Simulation summary

According to Meep, on r²SCAN with the gap of HSE06, Cu$_{3}$InTe$_{2}$I$_{2}$ (P$\bar{4}$m2) (gap: HSE06, wavelength: 248, period: 100, width: 27, height: 150) has a wire-grid extinction ratio (ER) at λ = 248 nm of 50.0 dB and a pass-axis transmittance of the wire grid at 248 nm of 50 %.
At the Meep, on r²SCAN with the gap of HSE06 level, VSbO$_{5}$ (P2$_{1}$/c) (gap: HSE06, wavelength: 248, period: 100, width: 30, height: 150) shows a wire-grid extinction ratio (ER) at λ = 248 nm of 29.3 dB and a pass-axis transmittance of the wire grid at 248 nm of 45 %.
According to Meep, on r²SCAN+D4, Li$_{2}$LuCu$_{2}$Te$_{4}$ (R$\bar{3}$m) has a wire-grid extinction ratio (ER) at λ = 248 nm of 58.6 dB and a pass-axis transmittance of the wire grid at 248 nm of 41 %.
According to an index that was given by hand, BiAl2S4 (P4/nnc, tetragonal) (gap: HSE06, wavelength: 248, period: 100, width: 30, height: 150) (remark: with an index that was given by hand) has a wire-grid extinction ratio (ER) at λ = 248 nm of 40.9 dB, a pass-axis transmittance of the wire grid at 248 nm of 43 %, a refractive index n of the film at 248 nm of 2.66 and an optical constant k of the film at 248 nm of 1.43.